Calculated properties

With bond-order (force field), we obtain for ZnTe (+1.5% shear deformation between [110] and [001]) an energy relative to the unstrained cell of 0.508 meV/atom and a shear stress of 0.396 GPa. With PBEsol, we obtain for SrCdBiF (space group P4/nmm) (+1% strain applied along the [110] axis) an energy relative to the unstrained cell of 0.311 meV/atom and a uniaxial stress, positive in tension of 0.415 GPa. Calculations on B2 CoFe (space group Pm-3m) (biaxially strained by +2.4% in the (110) plane, cell otherwise fixed) with MACE-MPA-0 (machine-learned potential) yield an energy relative to the unstrained cell of 20.33 meV/atom and a mean in-plane stress, positive in tension of 11.04 GPa. Calculations on kesterite Ag2ZnSnTe4 (biaxially strained by +0.75% in the (001) plane) with LDA yield an energy relative to the unstrained cell of 0.522 meV/atom and a mean in-plane stress, positive in tension of 0.370 GPa. Calculations on ilmenite-type ZnSnO3 (space group R-3) (+1.2% strain applied along the [0001] axis) with optB88-vdW yield an energy relative to the unstrained cell of 0.812 meV/atom and a uniaxial stress, positive in tension of 1.948 GPa. Calculations on GeSe2 (space group I-42d) (+3% biaxial strain in the (110) plane, other dimensions held) with PBEsol yield an energy relative to the unstrained cell of 7.176 meV/atom and a mean in-plane stress, positive in tension of 1.333 GPa. With PBEsol+D4, we obtain for In2Al2PAs3 (space group P-4m2) (biaxially strained by -1% in the (110) plane) an energy relative to the unstrained cell of 1.457 meV/atom and a mean in-plane stress, positive in tension of -0.974 GPa. With r2SCAN, we obtain for beta-Ga2O3 (space group C2/m) (-1.5% biaxial strain in the (010) plane) an energy relative to the unstrained cell of 5.616 meV/atom and a mean in-plane stress, positive in tension of -5.586 GPa.